Computed values

With DFT (PBEsol), we obtain for Ta3Nb2Au [P4/mmm] a cell volume per atom of 17.5 Å³ per atom. With DFT (LDA), we obtain for Mg₂₆SnTe₂₇ [F4̄3m] a theoretical largest Eg near the Fermi energy of 1.080 eV and a theoretical E_LUMO − E_HOMO of 1.080 eV. With DFT (PBEsol), we obtain for PtPdAuBi [F4̄3m] (remark: doubtful) a DOS within ~0.4 eV of EF of 0.401 states/eV per atom. With WC, we obtain for BaRuCoO5 [C2/c] (remark: doubtful) a magnetization M of 0.22 μB/atom. Calculations on HfTi₂C₂N(112̄0) surface [P3m1] (slab thickness = 6.2 Å) with DFT (PBEsol) yield a DOS within ~0.2 eV of EF of 0.534 states/eV per atom. Calculations on PtNi₂Te₃SeS₂ [P1] with r2SCAN+rVV10 yield a mass density of 7.737 g/cm^3, a mean NN distance of 2.426 Å, a cell length a of 6.231 Å, a unit cell dimension b of 6.233 Å, a unit cell dimension c of 6.270 Å and an average distance between Se and its 3 nearest neighbours of 2.497 Å. With PBEsol+D3(BJ), we obtain for CaMgS₂(001) surface [Cmcm] (slab thickness = 10.9 Å) an IP of 5.20 eV. Calculations on Si substituting for Ga in W2Rh9Ga [P4/mmm] (1 in 4) with BEEF-vdW yield a DOS within ~0.4 eV of EF of 0.682 states/eV per atom.